DFT results

We ran GGA-PBEsol on Ga_Al (site 2 of 3) in hexagonal MoAl5 (P6_322, no. 182) (1 in every 30 substituted) and found that its substitutional energy is 0.31 eV. We ran DFT-LDA on trigonal Si3CGe2(11-20) surface (P3m1, no. 156) (slab thickness = 7.3 Å) and found that its work function φ is 4.86 eV. We ran DFT-LDA on trigonal Cr3TaCN3 (P3m1, no. 156) and found that its D(E) averaged from about 0.4 eV below to about 0.4 eV above EF is 0.481 states/eV per atom. When rhombohedral CdHgSSe(11-20) surface (R3m, no. 160) (slab thickness = 8.5 Å) is calculated with r2SCAN meta-GGA, the ionisation energy is 5.85 eV. We ran PBE+D3(BJ) on a 2D sheet of rhombohedral WSSe (R3m, no. 160) (number of layers: 2) (remark: doubtful) and found that its ionisation energy is 4.33 eV. We ran PET-OMAD-S (machine-learned potential) on tetragonal AlSb(100) surface (I-4m2, no. 119) (slab thickness = 10.9 Å) and found that its specific surface energy is 0.50 J/m2. In the lab, bulk AgCl (Fm-3m) shows a smallest direct gap of 5.15 eV. When rock-salt AgCl(001) surface (Fm-3m, no. 225) (slab thickness = 16.8 Å) is calculated with HSE06 hybrid DFT, the computed lowest direct band-gap energy E_dir is 3.805 eV. We ran GGA-PBE on monoclinic Li2ZnSiGeO6 (P2, no. 3) and found that its computed energy band gap is 3.43 eV. We ran GGA-PBE on ferroelectric NaNO2(110) surface (slab thickness = 5.9 Å) and found that its ionisation energy is 5.67 eV. We ran MACE-MPA-0+D3(BJ) (machine-learned potential) on orthorhombic HfTiN2Br2 (Pmm2, no. 25) and found that its volume is 19.3 A^3/atom. When neutral V_O in rock-salt MgO (Mg-rich environment, 54 atoms per supercell) is calculated with GGA-PBE, the energy of formation is 1.24 eV. When a 2D sheet of orthorhombic AgNO2 (Imm2, no. 44) (1-layer-thick film) is calculated with HSE06@PBE, the computed energy band gap is 2.58 eV. We ran GGA-PBE on monoclinic Na2LiN3C3O3 (Cm, no. 8) and found that its average distance from Na to its 6 nearest neighbors is 2.481 angstrom. When neutral V_As in orthorhombic ordered AlP0.75As0.25 (Amm2, no. 38) (32-atom supercell at -1% equibiaxial strain parallel to (001), pure elements as reservoirs) is calculated with revPBE (remark: doubtful: it includes the strain energy of another functional's geometry), the energy of formation is 3.48 eV. When α-WSi2(001) surface (slab thickness = 7.8 Å) is calculated with GGA-PBE, the D(E) averaged from about 0.2 eV below to about 0.2 eV above EF is 0.602 states/eV per atom. We ran GGA-PBE on a 2D sheet of ordered Zr0.5Ti0.5Te2 and found that its work function φ is 4.87 eV. When Mg3AlCd3 (Cm) is calculated with PET-OMat-S (machine-learned potential), the formation energy from the elements is -0.02 eV per atom. When a 2D sheet of ScSbSeTe2 is calculated with vdW-DF-cx, the ionisation energy is 5.32 eV. We ran PET-OMat-S (machine-learned potential) on monoclinic Ti6CN5 (C2/m, no. 12) (remark: without LO-TO splitting) and found that its top zone-centre optical mode is 672 cm-1. Experiment gives GaP (F-43m) an electron affinity of 4 eV (300 K). We ran WC on 2H-GaP(11-20) surface (slab thickness = 3.9 Å) and found that its EA is 3.74 eV. We ran GGA-PBE on tetragonal ordered Hf0.5Ti0.5N (P4/nmm, no. 129) and found that its formation energy from the elements is -1.73 eV per atom. We ran GGA-PBEsol on a (100) thin film of ordered Mg0.8Zn0.2O (~13 Å thick ({211} of the parent cubic lattice)) and found that its EA is 4.12 eV. We ran PET-OMat-S+D3(BJ) (machine-learned potential) on Ba_Cs in cubic CsKAgGaF6 (F-43m, no. 216) (1 in every 4 substituted) and found that its substitutional energy is -1.94 eV. When monoclinic Zr2NiP(010) surface (P2_1/m, no. 11) (slab thickness = 5.5 Å) is calculated with DFT-LDA, the work function φ is 3.82 eV.